Calculated properties

Crystal	Case	Method	Remark	Result
wurtzite Al0.67Sc0.33N with Zn on 12.5% of the cation sites and compensating vacancies on 4.17% of the N sites	stress-free, one quasi-random Al26Sc16Zn6N46 cell	PBEsol	the same calculation in r2SCAN+rVV10 missed its lab check	optical permittivity perpendicular to c 5.75; optical permittivity along c 6.23
reaction Si2H6* → 2 SiH3* on Si-terminated CoSi2(111) precovered with 3.6 CO per nm²	lateral cell area: 1.12 nm²	optB88-vdW//rev-vdW-DF2	the same calculation in rev-vdW-DF2 missed its lab check on clean surfaces' barriers	activation barrier from the adsorbed reactant 1.27 eV; reverse activation barrier from the separately adsorbed products 1.93 eV; energy of the transition state relative to the gas-phase reactant 0.76 eV; energy of the transition state less that on the clean surface, both relative to the gas 0.32 eV
Pca2₁ ZrO$_{2}$ with La on 3.12% and Nb on 3.12% of the cation sites	fully relaxed, single Zr$_{30}$LaNbO$_{64}$ SQS	r2SCAN	not checked against measurements	Hill bulk modulus 194 GPa; Hill shear modulus 101 GPa
TiN(111), with a full layer of NH in the places of the next N	surface N atom (bonded to 3 Ti, and to Mo of the adsorbate; 0.1 Å above the adsorbate-free surface's top heavy atom) beside the adsorbed product of the step N-H* + MoO2Cl2 → N-MoO2Cl* + HCl, coverage 1.08 per nm²	PBEsol ΔSCF on r²SCAN+rVV10 geometries	its lab check passed, but had no case like this; an idealized termination; the product may have lower forms	core-level N 1s binding energy (from the Fermi level, calibrated to one measured line) 396.97 eV; core-level N 1s binding-energy shift (relative to the substrate's own line) -0.47 eV